Q: What does r2SCAN+rVV10//rev-vdW-DF2 give for SiFI* ⟶ SiF* + I* on the Si-terminated ZrSi$_{2}$(021) surface (c < a < b) (remark: not checked against measurements)?
A: The reaction energy relative to isolated adsorbed species, without coadsorbate interactions is -1.00 eV.

Task: estimate the harmonic transition-state theory on optB88-vdW//rev-vdW-DF2 result for the reaction Ru(C2H5)Cp(CO)* → Ru(C2H5)(Cp)* + CO* on Ru(10-15) (remark: the same calculation in rev-vdW-DF2 missed its lab check on barriers; an adsorbate's ring lies on the surface, and has nearly left its metal).
Answer: decadic logarithm of the forward rate coefficient in s⁻¹ at 200 °C 12.0, decadic logarithm of the forward rate coefficient in s⁻¹ at 300 °C 12.2, decadic logarithm of the forward rate coefficient in s⁻¹ at 400 °C 12.3 and 300 °C reverse rate constant per site at unit coverages, log10(k/s⁻¹) 11.7

Task: estimate the HSE06 result for Ga on Zr's site next to Nb on Zr's site in monoclinic ZrO2 in P21/c (charge -1, spin 1/2, about C1 symmetry, nucleus: O with 1 Nb at 1.99 Å, 1 Zr at 2.03 Å and 1 Ga at 2.09 Å, 1.99 Å from the atom with the most spin).
Answer: PAW-sphere p spin population of the atom -0.002 electrons

Task: estimate the HSE06 result for the complex formed by a carbon substitutional on silicon and a titanium substitutional on silicon in beta-Si$_{3}$N$_{4}$ in P6$_{3}$/m, #176 (spin-polarized, total moment 0 μB at charge state 0 and 1 μB at charge state -1, not the lowest-energy structure but a metastable one at charge state -1).
Answer: (0/−) charge transition level above the VBM 3.51 eV and (0/−) charge transition level below the CBM 2.26 eV

Task: estimate the PBEsol on rescaled r2SCAN geometries result for interstitial Cl in Au in Fm-3m (under 1 bar each of HCl and H2, if no compound forms) (remark: not checked against measurements; the small cell strains the interstitial, raising its energy).
Answer: base-10 logarithm of the solid solubility of chlorine at 100 °C in atoms per matrix atom -62.6, base-10 logarithm of the solid solubility of chlorine at 400 °C in atoms per matrix atom -36.8 and base-10 logarithm of the solid solubility of chlorine at 800 °C in atoms per matrix atom -24.7

Q: What does r2SCAN ΔSCF on r2SCAN+rVV10 geometries give for a Cl atom (in Cl2HSi; bonded to Si; Cl-Si 2.04 Å) of reacted SiHCl3 (split into Cl2HSi (on O) and Cl (on Zn)) on hydroxylated wurtzite ZnO(0001), with 5.6 bridging OH per nm² (coverage 0.92 per nm²) (remark: not checked against measurements; the slab has an unscreened polarization field; other products may be lower)?
A: The Cl 2p3/2 binding energy minus that of Cl bonded to Si in gaseous SiHCl$_{3}$ is -3.18 eV, the initial-state term of ΔE$_{B}$(Cl 2p3/2) relative to Cl attached to Si in SiHCl$_{3}$ gas is -2.13 eV and the final-state component ΔE$_{final}$ of the Cl 2p3/2 shift from Cl bonded to Si in SiHCl$_{3}$ gas is -1.05 eV.

Q: What does r2SCAN give for an In atom (bonded to 6 O at 2.09 to 2.26 Å) in non-crystalline In–Ga–Zn oxide with [In]:[Ga]:[Zn] = 5:1:6 (quenched, defect-free, sample ID 7) (remark: such values missed their lab check, which had only other elements; a learned potential made the glass)?
A: The C_Q(¹¹⁵In) is 121 MHz and the EFG tensor asymmetry is 0.43.

Q: What does harmonic transition-state theory on r2SCAN+rVV10//rev-vdW-DF2 give for the reaction Co(acac)3* → Co(CH3C(O)CHC(CH2)O)(acac)2* + H* on Co/Si-terminated CoSi(100) precovered with 1.3 acac per nm² (1.56 nm² cell, acac: acetylacetonate) (remark: the same calculation in rev-vdW-DF2 missed its lab check on clean surfaces' barriers; the slab's lower magnetic state isn't used; may be too fast, as any rise to the separated fragments isn't counted)?
A: The decadic logarithm of the forward rate coefficient in s⁻¹ at 200 °C is 5.0, the decadic logarithm of the forward rate coefficient in s⁻¹ at 300 °C is 5.7 and the decadic logarithm of the forward rate coefficient in s⁻¹ at 400 °C is 6.2.

Q: What does r2SCAN+rVV10 give for ZrCp(NMe2)3 adsorbed on fluorinated rutile SnO2(110), with 4.7 terminal F and 4.7 bridging F per nm² (coverage 0.78 per nm², intact) (remark: the gap nearly closes, so it's sensitive to the cell and method; a lower structure may have been missed; at best metastable, as a reacted form is lower in r2SCAN+rVV10)?
A: The q$_{ads}$ (Bader, net) is 1.31 e, the vacuum level shift ΔE$_{vac}$ due to adsorption is -3.75 eV and the absolute Hirshfeld spin moment of the adsorbate is 1.39 Bohr magnetons.

Task: estimate the r2SCAN+rVV10 result for an O atom (in C4H10O3P; bonded to P, and to 2 Mo of the surface) of reacted BuPO3H2 (split into C4H10O3P (on Mo) and H (on O)) on O(2×1)/Mo(110) with threefold-hollow adsorption at θ_O = 0.5 (surface concentration Γ = 0.55 nm⁻²) (remark: other products may be lower).
Answer: internuclear distance of the oxygen-phosphorus bond 1.55 Å, minimum O–Mo bond distance to the substrate 2.16 Å, length of the longest bond from oxygen to surface molybdenum 2.25 Å and height h above the top non-H atom of the adsorbate-free slab 0.7 Å

Q: What does HSE06 (partly with r2SCAN force constants) + T-matrix and Boltzmann transport give for a chromium substitutional on carbon in 4H-SiC (neutral defect with 2 unpaired electrons at the C k site of the 4H polytype, off-site Cr after relaxation (similar to a vacancy–interstitial pair), isotropic average) (remark: the same calculation in r2SCAN missed its lab check; leaves out scattering by the defect's spin or reorientation; from a small supercell, whose images affect the defect strongly)?
A: The 300 K lattice thermal conductivity at a defect density of 1E17 cm-3 is 468 W m-1 K-1, the 300 K lattice thermal conductivity at a defect density of 1E18 cm-3 is 442 W m-1 K-1, the phonon contribution to the thermal conductivity at room temperature with 1 × 10¹⁹ defects per cm³ is 328 W m-1 K-1 and the κ$_{L}$ at room temperature with 1 × 10²⁰ defects/cm³ is 163 W m-1 K-1.

Task: estimate the HISS result for Au on Si's site with added H near the interface of SiO2 on Si0.75Ge0.25(001) strained to Si (distance from interface 1 into the Si$_{0.75}$Ge$_{0.25}$: 3.6 Å) (remark: one site in one model; not checked against measurements).
Answer: H removal energy referenced to the free atom at E$_{F}$ = E$_{v}$ + E$_{g}$ of Si$_{0.75}$Ge$_{0.25}$ (positive if bound) 2.02 eV